First-principles data

* ReTi2V9 (Cmmm, No. 65), (010)-plane biaxial strain: +3%, cell clamped out of plane: DFT-PBEsol electronic density of states near the Fermi level (within about 0.4 eV) 1.544 states/eV per atom, energy difference ΔE with respect to the unstrained lattice 29.87 meV atom⁻¹, average in-plane stress (σxx + σyy)/2 (tensile > 0) 10.73 GPa
* Ca5Mg (P4/mmm, No. 123): DFT-HSE06 electronic density of states near the Fermi level (within about 0.4 eV) 0.821 states/eV per atom
* CuIn2 (Fm-3m, No. 225): DFT (LDA) electronic density of states near the Fermi level (within about 0.4 eV) 0.312 states/eV per atom
* In3Te2 (C2/m): DFT-r2SCAN electronic density of states near the Fermi level (within about 0.4 eV) 0.326 states/eV per atom
* CuAu-I-type MnPd, -2.25% strain applied along the [110] axis: r2SCAN+SOC electronic density of states near the Fermi level (within about 0.4 eV) 0.446 states/eV per atom, highest spin magnetic moment among all atomic sites 4.162 μB, magnitude of the largest atomic orbital magnetic moment 0.005 μB; vs expt.: unstrained MnPd (CuAuI type, P4/mmm): ordered moment = 4.4 μB (for Mn, 298 K, neutron diffraction)
* InPb (Fddd, No. 70): DFT-PBEsol electronic density of states near the Fermi level (within about 0.4 eV) 0.488 states/eV per atom
* GaIn5S8 (I-4, No. 82), under uniaxial strain of +2% in the [110] direction, other dimensions fixed: DFT-HSE06 electronic density of states near the Fermi level (within about 0.4 eV) 0.230 states/eV per atom, energy difference ΔE with respect to the unstrained lattice 2.480 meV atom⁻¹, uniaxial stress (tension positive) 1.600 GPa
* Nb8Ni3Ru (C2/m, No. 12), under biaxial strain of -3% in the (001) plane: r2SCAN+SOC electronic density of states near the Fermi level (within about 0.4 eV) 0.949 states/eV per atom, energy difference ΔE with respect to the unstrained lattice 22.94 meV atom⁻¹, average in-plane stress (σxx + σyy)/2 (tensile > 0) -7.893 GPa
* 1T-titanium(IV) selenide: HSE03 electronic density of states near the Fermi level (within about 0.4 eV) 0.197 states/eV per atom
* RhCu2Sn (C2/m): DFT (LDA) electronic density of states near the Fermi level (within about 0.4 eV) 0.459 states/eV per atom
* CoNiS2 (P-4m2, No. 115): rev-vdW-DF2 electronic density of states near the Fermi level (within about 0.4 eV) 1.032 states/eV per atom, highest spin magnetic moment among all atomic sites 1.090 μB
* Ti3TaO7 (C2221): TASK electronic density of states near the Fermi level (within about 0.4 eV) 0.405 states/eV per atom, spin polarization near the Fermi level 81.63 %, highest spin magnetic moment among all atomic sites 0.619 μB
* Ba2CuO2Se (P4/mmm): DFT-r2SCAN (remark: doubtful) electronic density of states near the Fermi level (within about 0.4 eV) 0.366 states/eV per atom
* C5Sn3 (P-43m, No. 215): DFT (LDA) electronic density of states near the Fermi level (within about 0.4 eV) 0.207 states/eV per atom, alloy formation energy referenced to the Fd-3m phases of carbon and tin 1153 meV atom⁻¹
* Ga3Hf5N3Zr (Cm, No. 8): DFT-PBEsol electronic density of states near the Fermi level (within about 0.4 eV) 0.346 states/eV per atom, GH 108.8 GPa, Hill Young's modulus EH 267.7 GPa, highest phonon frequency at q = 0 for the cell used in the calculation 559.0 cm-1, E_mix (ref. Hf2GaN and Zr2GaN, both R3m) 0.437 meV atom⁻¹, isotropic Poisson ratio (VRH) 0.230
* Hf3Se5Te3Ti (P3m1, No. 156): rVV10 electronic density of states near the Fermi level (within about 0.4 eV) 0.328 states/eV per atom